{"formula": "cubic OsTcHf2", "sg": "Fm-3m", "xc": "DFT (PBEsol)", "volume [Å3/atom]": 16.7}
{"formula": "tetragonal BeNiScN", "sg": "P4/nmm", "xc": "DFT (PBE)", "ρ_calc [g/cm³]": 4.77, "energy relative to the most stable decomposition products [meV per atom]": 210, "E_coh per atom [eV atom⁻¹]": 5.45, "density of states at the Fermi energy [per eV per atom]": 0.33}
{"formula": "trigonal SnPt2S6", "sg": "P-31m", "xc": "r2SCAN+rVV10", "volume [Å3/atom]": 21.1}
{"formula": "HfRhGe", "sg": "F-43m", "xc": "r2SCAN meta-GGA", "E_f [eV atom⁻¹]": -0.76}
{"formula": "rhombohedral Cr5Li3Te8", "sg": "R-3m", "xc": "DFT (PBE)", "volume [Å3/atom]": 23.5}
{"formula": "Fe8N", "sg": "I4/mmm", "xc": "r2SCAN meta-GGA", "magnetization μ_0M (r2SCAN) [T]": 2.43}
{"formula": "Fe3NbN4", "sg": "Pm-3m", "xc": "r2SCAN meta-GGA", "volume [Å3/atom]": 9.8}
{"formula": "tetragonal GaPtRuUSi", "sg": "P4/nmm", "xc": "r2SCAN meta-GGA", "maximum local magnetic moment [Bohr magnetons]": 2.36, "spontaneous magnetization [T]": 0.00, "magnitude of the spin polarization at the Fermi level [%]": 0.0, "energy gain of the FM state over the most stable alternative spin configuration [meV per magnetic atom]": -127.5}
{"formula": "tetragonal SrTlF4", "sg": "P4/mmm", "xc": "DFT (PBE)", "magnetic moment per atom [Bohr magnetons per atom]": 0.00}
{"formula": "ScZrPt2In", "sg": "P42/mnm", "xc": "r2SCAN meta-GGA", "ρ_calc [g/cm³]": 11.06, "energy relative to the most stable decomposition products [meV per atom]": -6, "E_coh per atom [eV atom⁻¹]": 5.80, "density of states at the Fermi energy [per eV per atom]": 0.62}
{"formula": "hexagonal SnZr3", "sg": "P6_3/mmc", "xc": "r2SCAN meta-GGA", "magnetic moment per atom [Bohr magnetons per atom]": 0.00}
{"formula": "BaMnVF6", "sg": "R3", "xc": "DFT (PBE)", "volume [Å3/atom]": 16.0}
{"formula": "hexagonal Al2Ba", "sg": "P6/mmm", "xc": "r2SCAN meta-GGA", "magnetic moment per atom [Bohr magnetons per atom]": 0.00}
{"formula": "triclinic CuDy2Ge4O12", "sg": "P-1", "xc": "r2SCAN meta-GGA", "E_f [eV atom⁻¹]": -2.29}
{"formula": "MgZrN2", "sg": "R-3m", "xc": "r2SCAN meta-GGA", "ρ_calc [g/cm³]": 5.21, "E_coh per atom [eV atom⁻¹]": 5.84}
{"formula": "monoclinic LuCs3Cl6", "sg": "P2_1/c", "xc": "DFT (PBE)", "volume [Å3/atom]": 39.2}
{"formula": "monoclinic Ir2FeNaO8", "sg": "P2/c", "xc": "HSE06 hybrid DFT", "volume [Å3/atom]": 11.6}
{"formula": "trigonal VTeCl6", "sg": "P-31m", "xc": "r2SCAN+U", "E_f [eV atom⁻¹]": -0.98}
{"formula": "orthorhombic CaBr2", "xc": "HSE06 hybrid DFT", "calculated minimum direct band gap [eV]": 5.93}
{"formula": "CsAgCl2", "sg": "Amm2", "xc": "r2SCAN+rVV10", "E_f [eV atom⁻¹]": -1.46}
{"formula": "CaTiF6", "sg": "Fm-3m", "xc": "PBE0", "E_f [eV atom⁻¹]": -3.84}
{"formula": "GdRh2GeSi", "sg": "P4/mmm", "xc": "r2SCAN meta-GGA", "volume [Å3/atom]": 17.0}
{"formula": "Bi2TeSe2", "sg": "P3m1", "xc": "r2SCAN+rVV10", "E_f [eV atom⁻¹]": -0.38, "expt.": "Bi2TeSe2 (R-3m): formation enthalpy = -128 kJ/mol"}
{"formula": "Ni8Os6Be15", "sg": "Fm-3m", "case": "no spin", "xc": "r2SCAN meta-GGA", "ρ_calc [g/cm³]": 10.69, "E_coh per atom [eV atom⁻¹]": 5.27, "density of states at the Fermi energy [per eV per atom]": 0.335}
{"formula": "tetragonal IrSr4O7", "sg": "P-42_1m", "xc": "r2SCAN meta-GGA", "volume [Å3/atom]": 18.0}
{"formula": "ζ-Mn2N", "xc": "r2SCAN meta-GGA", "volume [Å3/atom]": 11.2}
{"formula": "orthorhombic In2PbSe4", "sg": "Cccm", "xc": "r2SCAN+rVV10", "magnetic moment per atom [Bohr magnetons per atom]": 0.00}
{"formula": "orthorhombic MnICl", "sg": "Pmn2_1", "xc": "r2SCAN+U+rVV10", "ρ_calc [g/cm³]": 4.36, "energy relative to the most stable decomposition products [meV per atom]": 80}
{"formula": "tetragonal HoKS2", "sg": "I4/mcm", "xc": "r2SCAN+rVV10", "remark": "4f moments left out", "magnetic moment per atom [Bohr magnetons per atom]": 0.00}
{"formula": "tetragonal PtBaNaF", "sg": "P4/nmm", "xc": "HSE06 hybrid DFT", "magnetic moment per atom [Bohr magnetons per atom]": 0.00}
{"formula": "Te6BrCl2", "sg": "Cm", "case": "start: r²SCAN", "xc": "G₀W₀@r2SCAN", "minimum over k of Ec(k) − Ev(k) in r2SCAN-based G0W0 [eV]": 1.15, "direct QP gap minus fundamental QP gap (G_0W_0 from r2SCAN) [eV]": 0.09}
{"formula": "orthorhombic Cu3LaS3", "sg": "Cmcm", "xc": "DFT (PBE)", "magnetic moment per atom [Bohr magnetons per atom]": 0.00}